Calculated properties

At the PBE level, a (111)-oriented slab of LuH2 (about 14 Å thick) shows a calculated band gap of 0.0 eV. At the HSEsol level, the (10-10) facet of hexagonal ZnSe (6.9 Å film) shows a calculated band gap of 2.9 eV. Experiment gives bulk ZnSe (wurtzite, P63mc) a band gap of 2.8 eV (300 K, direct).